HSE06 hybrid DFT predicts that lanthanum cobalt bismuth antimonide (La4CoBiSb) (Amm2) has a calculated band gap of 0.00 eV.